First-principles data

Compound	Space group	Theory	Result
LaNi2SbP	P4/nmm	r2SCAN meta-GGA	interband imaginary permittivity ε″ at 0.5 eV 41; interband imaginary permittivity ε″ at 0.75 eV 51; interband imaginary permittivity ε″ at 1 eV 31; interband imaginary permittivity ε″ at 1.25 eV 18; interband imaginary permittivity ε″ at 1.5 eV 18; interband imaginary permittivity ε″ at 2 eV 16
FeIrAs4	No. 10	r2SCAN meta-GGA	net magnetic moment μ 0.0 μB/atom